## CF₃COOH on unpassivated, bare Mo(110), associative (non-dissociative) adsorption at 0.89 nm⁻²
r2SCAN+rVV10 results
shortest bond from adsorbate O to surface Mo: 2.15 Å
shortest bond from adsorbate C to surface Mo: 2.21 Å
largest change in C-O bond length on adsorption: 0.214 Å
largest change in C-C bond length on adsorption: -0.022 Å
largest change in C-F bond length on adsorption: 0.016 Å

## BuPO3H2 adsorbed on bare β-Mo2N(001), associative (non-dissociative) adsorption at 0.69 nm⁻²
rev-vdW-DF2 results
remark: partly dissociated, with a bond stretched by over 18%; the surface is metastable, as it has a lower form; at best metastable, as a reacted form is lower in r2SCAN+rVV10
shortest bond from adsorbate O to surface Mo: 2.06 Å

## O/monolayer MoSe₂ (freestanding), adsorbate density 0.66 nm^-2
r2SCAN+rVV10 results
shortest bond from adsorbate O to surface Mo: 1.98 Å